CH3OH(ads) → CH3O(ads) + H(ads) on Me-amd-precovered (3.1 nm⁻²) Ru(0001), 1.59 nm² cell, Me-amd: N,N'-dimethylacetamidinate by optB88-vdW//rev-vdW-DF2 (remark: the same calculation in rev-vdW-DF2 missed its lab check on clean surfaces' barriers; it binds differently on the clean surface; the clean surface's cell may differ in width) → energy of the transition state less that on the clean surface, both relative to the gas 0.39 eV
interstitial N2 in amorphous In-Zn-O (In:Zn = 1:3), mean over sites beside voids by HISS + transition-state theory with r2SCAN prefactors (remark: a learned potential made the glass; not checked against measurements; a lower hop is often missed; one hop doesn't show how mobile it is) → log10 of the lowest-barrier hop's rate per second (charge 0, N2 moves to another place, at 100 °C) -7.9, log10 of the lowest-barrier hop's rate per second (charge 0, N2 moves to another place, at 250 °C) -1.9, log10 of the lowest-barrier hop's rate per second (charge 0, N2 moves to another place, at 400 °C) 1.4
H:Si(100)-2×1 with both atoms of every dimer singly terminated, reaction Si-H* + SiH2(NMe2)2 → Si-SiH2(NMe2)* + HNMe2 (ligand exchange on a hydrogen-ended surface), computational cell spanning 1.18 nm^2 by r2SCAN+rVV10 → length of the new Si-Si bond in the product 2.34 Å
monoclinic zirconia in #14, niobium-fluorine pair (Nb_Zr–F_i), q = -1, S = 1/2, approximately C1 symmetry by PBEsol on HSE06 geometries → net spin on all the F atoms 0.01 electrons, net spin on all the Nb atoms 0.66 electrons, net spin on all the O atoms 0.22 electrons, net spin on all the Zr atoms 0.11 electrons
non-polar orthorhombic (Pbcn) Hf0.5Zr0.5O2 with Se on 3.12% of the anion sites, no applied stress, one SQS realization with cell contents Hf16Zr16O62Se2 by HSE06 on r2SCAN+rVV10 geometries (remark: not checked against measurements) → calculated band gap (counting any defect levels) 3.7 eV
amorphous In-Ga oxide (In:Ga = 1:1), O atom (neighbours Ga at 1.82 Å (which has 4 O), Ga at 2.00 Å (4 O), In at 2.16 Å (6 O), In at 2.31 Å (6 O); 2.33 Å from the defect) at an O vacancy holding one H (charge +1; as H on metal; the missing O was bonded to 1 In and 2 Ga; nearest metals Ga at 1.9 Å, In at 2.2 Å, Ga at 2.4 Å, Ga at 2.9 Å and Ga at 3.5 Å) by LAK ΔSCF on r2SCAN geometries (remark: not checked against measurements; a learned potential made the glass; without the cell's charged background, about 0.2 eV higher per unit of positive charge) → core-level O 1s binding-energy shift (relative to its element's mean in the defect-free film) 0.69 eV
second intermediate of aqueous Ge-Sn bond oxidation by H2O2 in the GeSn cluster model GeF3-SnH3, 3 further explicit waters, etchant at 1 mol/L, multistep oxidation; at this point: with the bond broken and nothing in its place by ωB97M-V/SMD//B3LYP-D4 → intrinsic atomic orbital charge on the central Ge 1.01 e, intrinsic atomic orbital charge on the leaving Sn 1.10 e
clean β-Si3N4(0001) surface, surface N atom (bonded to 2 Si, and to Zr of the adsorbate; 0.2 Å below the adsorbate-free surface's top heavy atom; one of 3 alike) beside intact adsorbed Zr(NMe2)4, surface coverage 0.67 nm⁻² by HSE06 ΔSCF on r2SCAN+rVV10 geometries (remark: its lab check passed, but had no case like this; the surface is metastable, as it has a lower form; partly dissociated, with a bond stretched by over 18%) → core-level N 1s binding energy (from the vacuum level of the adsorbate-free surface, calibrated to one measured line) 401.98 eV, core-level N 1s binding-energy shift (relative to the substrate's own line) -0.68 eV
N2 Ta1 Ti1 in #141, iron-on-nitrogen substitution (FeN), ordered alloy by RPBE on r2SCAN geometries (remark: not checked against measurements) → solution energy (against bulk Fe and N2) 4.63 eV
bixbyite In2O3 in Ia-3, Se on O's site, net spin 0 μB at charge +4 and 1 μB at charge +3 by r2SCAN (remark: it has rearranged away from the named sites; one charge is never the lowest (negative U)) → mass-weighted displacement ΔQ between the charge states (+4/+3) 4.94 amu^½ Å, largest displacement of an atom between the charge states (+4/+3) 0.38 Å
amorphous In-Ga oxide (In:Ga = 1:2), O atom (bonded to 1 In and 2 Ga; 3.23 Å from the defect) (the higher in coupling of 2 such) at an O vacancy (charge 0; the missing O was bonded to 3 Ga; nearest metals Ga at 1.5 Å, Ga at 1.6 Å, Ga at 2.6 Å, In at 3.1 Å and Ga at 3.4 Å) by r2SCAN (remark: such values missed their lab check; a learned potential made the glass) → quadrupole coupling C_Q of ¹⁷O 6.44 MHz, field-gradient asymmetry η 0.63
bare, unpassivated (10-10) GaN, W atom (bonded to 6 F, and to N of the surface) of intact adsorbed WF6, surface coverage 1.01 nm⁻² by r2SCAN ΔSCF on r2SCAN+rVV10 geometries (remark: not checked against measurements; partly dissociated, with a bond stretched by over 18%; less sure, as electrons probably drifted into a level that the hole pulls down; less sure for a transition metal in a compound) → core-level W 4f7/2 binding-energy shift (relative to W bonded to 6 F in gaseous WF6) -4.54 eV, final-state (screening) part of the W 4f7/2 shift (relative to W bonded to 6 F in gaseous WF6) -3.03 eV
aluminum nitride, germanium-vacancy pair (GeAl–VN), charge +1, spin 1/2, about Cs symmetry, nucleus: Al with 4 N at 1.88 to 1.90 Å, 6.17 Å from the atom with the most spin, mean of 2 alike by DD-PBE0 on HSE06 geometries → quadrupole coupling eQVzz/h of ²⁷Al 1.54 MHz, net spin on the atom (in its Voronoi cell) 0.005 electrons
gas-phase protolysis of (cyclopentadienyl)(1,5-cyclooctadiene)iridium, Ir(cod)Cp + CH3OH → Ir(CH3O)(cod) + CpH, cod: 1,5-cyclooctadiene by ωB97X-D3(BJ) → reaction entropy at 298 K and 1 bar 20.8 J/(mol K), zero-point contribution to the reaction enthalpy -4.1 kJ/mol
Ag in place of one Ti atom in the top plane of the Si/Ti-terminated C54-TiSi2(131) surface, axes a < b < c by rev-vdW-DF2 → height of Ag above the clean surface's top atoms -0.22 Å, displacement of Ag from the lattice site 0.18 Å, distance from Ag to the nearest Si 2.58 Å, distance from Ag to the nearest Ti 2.98 Å, Bader charge of Ag -0.32 e, largest displacement of a host atom 0.22 Å
zinc selenide, phosphorus-on-selenium substitution (PSe), spin-polarized, total moment 0 μB at charge state +1 and 1 μB at charge state 0 by HISS + one-dimensional multiphonon theory with HSE06 coupling (remark: one vibration describes it poorly; such values missed their lab check badly, and real capture can be far faster) → direct multiphonon capture cross-section at 300 K (hole capture at charge 0) 1.1e-19 cm²